DFT results

Compound, System, Method, Remark, Result
Q³ α-cristobalite SiO2(101) surface (4.9 SiOH nm⁻²), "band of the antisymmetric N-C stretch of CH3 bonded to N (mixed with the rock of CH3 bonded to N; 3 modes per cell) at the reacting site after the step Hf-O-H* + Zr(NMe2)4 → Hf-O-Zr(NMe2)3* + HNMe2 (earlier: HfCl4 binds at O-H and loses Cl as HCl, then H2O replaces the grafted group's Cl with OH, releasing HCl (three times)), lateral cell size 1.6 nm²", r2SCAN+rVV10, the product may have lower forms, average length of the bonds undergoing the stretching vibration 1.451 Å; Cartesian force constant of the bonded pair projected onto the bond axis 20.1 eV/Å²; contrib. of named motion to band 77 %
"InGaZnO4 (amorphous, surface OH: 6.9 nm⁻²)", "band of the Ga-O stretch of O bonded to Ga and W (one mode per cell) at the reacting site before the step O-WF5* + H2O → O-WF4(OH)* + HF (earlier: WF6 binds at O-H and loses F as HF), lateral cell size 1.2 nm²", rev-vdW-DF2, "one small patch, and a learned potential made the glass", average length of the bonds undergoing the stretching vibration 1.916 Å
hydroxylated α-Al2O3(0001) surface with 15.3 bridging OH groups per nm², "band of the O-H stretch of hydrogen-bonded OH bonded to two Al (the lower in wavenumber of 2 such; 2 modes per cell) at the reacting site before the step O-SiMe3* + TiCl4 → O-TiCl3* + SiMe3Cl (earlier: SiMe3(NMe2) binds at O-H and loses NMe2 as HNMe2), lateral cell size 1.4 nm²", rev-vdW-DF2, -, average length of the bonds undergoing the stretching vibration 0.985 Å
hydrogen-terminated silicon (100)-(2×1) with one hydrogen atom at each end of every dimer, "band of the C-N stretch of N bonded to C and Mo (mixed with the Mo-N stretch of N bonded to C and Mo; the 3rd highest in wavenumber of 3 such; 2 modes per cell) at the reacting site after the step Si-H* + Mo(NtBu)2(NMe2)2 → Si-Mo(NtBu)2(NMe2)* + HNMe2, lateral cell size 1.2 nm²", DFT-PBEsol, the product may have lower forms, average length of the bonds undergoing the stretching vibration 1.444 Å
"NH2/NH-terminated β-Si3N4(0001) (6.0 NH2 nm⁻², 6.0 NH nm⁻²)", "band of the symmetric N-H stretch of hydrogen-bonded NH2 bonded to Si (one mode per cell) at the reacting site after the step N-H* + Ru(EtCp)(dmpd) → N-Ru(EtCp)* + Hdmpd (dmpd = 2,4-dimethylpentadienyl), lateral cell size 1.5 nm²", r2SCAN+rVV10, the product may have lower forms, average length of the bonds undergoing the stretching vibration 1.015 Å; Cartesian force constant of the bonded pair projected onto the bond axis 39.4 eV/Å²; H···C hydrogen bond distance 2.33 Å
clean Mo(110) surface, "band of the symmetric Mo-O stretch of O bonded to C and two Mo (2 modes per cell) at the reacting site after the step Ru(dmbd)(CO)3 → Ru(dmbd)(CO)2* + CO* (dmbd = 2,3-dimethylbutadiene), lateral cell size 1.1 nm²", DFT-PBEsol, the product may have lower forms, average length of the bonds undergoing the stretching vibration 2.170 Å
"HfO2 (amorphous, surface OH: 6.7 nm⁻²)", "band of the antisymmetric Mo-O stretch of O bonded to Hf and Mo (one mode per cell) at the reacting site after the step O-H* + MoO2Cl2 → O-MoO2Cl* + HCl, lateral cell size 1.2 nm²", r2SCAN+rVV10, "one small patch, and a learned potential made the glass; the product may have lower forms", average length of the bonds undergoing the stretching vibration 1.787 Å; Cartesian force constant of the bonded pair projected onto the bond axis 29.6 eV/Å²